Formula, Functional, Result
SiGeO4 zeolite TON with 12 bridging CF2 groups, PBE-D4, bulk modulus B 31.3 GPa; ε_static 4.41; magnitude of the H2O adsorption energy 20.9 kJ mol⁻¹
SiO2 ITW framework with CH2 at 0 bridging sites, the DFT code (rVV10), bulk modulus B 14.8 GPa; ε_static 3.42; magnitude of the H2O adsorption energy 42.2 kJ mol⁻¹
"zinc zeolitic imidazolate framework with bromine in the 2-position and hydrogen in the 4,5-positions", PBE-D3, bulk modulus B 9.06 GPa; ε_static 2.17; largest cavity diameter 10.5 Å
InY[Ir(CN)6]2, PBE-D4, bulk modulus B 32.4 GPa; magnitude of the H2O adsorption energy 36.4 kJ mol⁻¹; largest cavity diameter 4.15 Å
ZIF built from Be nodes and 2-CN linkers containing H in positions 4 and 5, PBE-D4, bulk modulus B 12.4 GPa; ε_static 2.55; largest cavity diameter 8.03 Å
GaY[Ir(CN)6]2, PBE-D3, bulk modulus B 25.4 GPa; magnitude of the H2O adsorption energy 50.0 kJ mol⁻¹; mass density (ρ) 2.49 g cm⁻³
ITW-type SiO2 with 0 CF2 bridges, PBE-D3, bulk modulus B 14.9 GPa; ε_static 3.41; magnitude of the H2O adsorption energy 35.1 kJ mol⁻¹
GaIn[Rh(CN)6]2, PBE-D3, bulk modulus B 36.9 GPa; magnitude of the H2O adsorption energy 31.3 kJ mol⁻¹; largest cavity diameter 3.85 Å
"zinc zeolitic imidazolate framework with chlorine in the 2-position and hydrogen in the 4,5-positions", PBE-D3, bulk modulus B 8.84 GPa; ε_static 2.08; largest cavity diameter 11.1 Å
Cd ZIF with Cl at position 2 and H at 4 and 5, PBE-D3, bulk modulus B 4.88 GPa; ε_static 2.08; mass density (ρ) 1.05 g cm⁻³
SiGeO4-LAU (4 NH bridges), PBE-D3, bulk modulus B 25.7 GPa; refractive index (RI) 1.500; ε_static 4.38
"beryllium zeolitic imidazolate framework with chlorine in the 2-position and fluorine in the 4,5-positions", PBE-D4, bulk modulus B 16.1 GPa; refractive index (RI) 1.419; ε_static 2.26
"zinc zeolitic imidazolate framework with bromine in the 2-position and nitrogen in the 4,5-positions", r2SCAN-D4, bulk modulus B 10.9 GPa; largest cavity diameter 10.1 Å
Zn ZIF with F at position 2 and N at 4 and 5, r2SCAN-D4, bulk modulus B 11.1 GPa; mass density (ρ) 0.954 g cm⁻³
"beryllium zeolitic imidazolate framework with chlorine in the 2-position and nitrogen in the 4,5-positions", r2SCAN-D4, bulk modulus B 16.9 GPa; largest cavity diameter 8.87 Å
"cadmium zeolitic imidazolate framework with bromine in the 2-position and hydrogen in the 4,5-positions", PBE-D3, bulk modulus B 5.13 GPa; ε_static 2.17; mass density (ρ) 1.34 g cm⁻³
ZIF built from Mg nodes and 2-CH3 linkers containing Cl in positions 4 and 5, PBE-D4, bulk modulus B 9.25 GPa; ε_static 2.26; largest cavity diameter 9.84 Å
GaSc[Ir(CN)6]2 crystal subjected to a strain of −1%, r2SCAN-D4, bulk modulus B 37.5 GPa; magnitude of the H2O adsorption energy 35.2 kJ mol⁻¹; largest cavity diameter 3.77 Å
LaY[Rh(CN)6]2, r2SCAN-D4, bulk modulus B 21.7 GPa; magnitude of the H2 adsorption energy 8.16 kJ mol⁻¹; largest cavity diameter 4.24 Å
"zinc zeolitic imidazolate framework with chlorine in the 2-position and nitrogen in the 4,5-positions", PBE-D3, bulk modulus B 10.2 GPa; ε_static 2.07; largest cavity diameter 10.8 Å